As₄Ba₂Cu₃Mg [P-4m2], neutral As-site vacancy (site 2 of 3), relative to the pure elements, supercell of 30 atoms | PBEsol | formation energy 1.06 eV
Co₆Fe₆MnNi [Amm2] | r2SCAN | net magnetic moment 2.32 μB per atom
B₂CaNbO₆ [R-3], neutral Nb-site vacancy, relative to the pure elements, supercell of 40 atoms | PBEsol | formation energy 4.99 eV
AlCa₂CrF₁₀ [P-1] | HSE06 | mean distance from Al to its 6 nearest neighbours 1.817 Å
CHfRu₃ [Pm-3m], Ta atom occupying a Hf lattice site, substitution level 1/8 | optB88-vdW (remark: doubtful: it includes the strain energy of another functional's geometry) | substitution energy 1.12 eV
HfTa5Mo4 [P4/mmm], (110) surface, 4.5 Å film | HSE06 | theoretical band gap 0.00 eV
Sr4P2ClBr [P2/m], neutral P vacancy (site 2 of 2), 32-atom cell | HSE06 | theoretical widest gap near the Fermi level 1.051 eV | theoretical gap between filled and empty levels 0.000 eV
GeLa₈Se₇ [I4/mmm], neutral antisite Ge on the Se sublattice (site 1 of 3), relative to the pure elements, supercell of 32 atoms | SG4 (remark: doubtful: it includes the strain energy of another functional's geometry) | formation energy 1.83 eV
Se₈Ti₃Zr, two-dimensional crystal | vdW-DF3-opt2 | electron affinity 5.50 eV
AsCu₃S₂Se₂ [Fmm2] | MACE-MPA-0 (machine-learned potential) | volume 20.3 Å³ per atom
Mn₂SbTi [Fm-3m], neutral Sb-site vacancy, supercell of 32 atoms | AM05 (remark: doubtful) | density of states within about 0.4 eV of the Fermi level 0.868 states/eV per atom | spin polarisation near the Fermi level -26.72 % | net spin moment of the cell 36.48 μB | largest spin moment on one atom 2.989 μB
In2Al2P3As [P3m1], neutral In vacancy (site 2 of 2), 32-atom cell, from the pure elements | MACE-MPA-0 (machine-learned potential) | formation energy 3.00 eV